triclinic CaGe2O5, calcium vacancy (V_Ca) diffusion, ion charge: 2, path: the easiest by HSE06 on a learned potential's paths -> activation energy for migration 3.15 eV
In2Ti2O7 (space group C2/m), In vacancy by r2SCAN with HSE06 band edges -> no. of unpaired electrons for defect charge -3 0.00
AgBi4F13 (space group I-4, No. 82), bismuth-on-silver antisite defect (Bi_Ag) by r2SCAN with HSE06 band edges (remark: further charges may be stable) -> (+2/+1) defect level above the top of the valence band 3.36 eV, (+2/+1) defect level below the bottom of the conduction band 2.30 eV
alpha-As2Te3 (space group C2/m, No. 12), (001) face, terminated by As over Te by r2SCAN+rVV10 -> surface energy per unit area 0.26 J/m²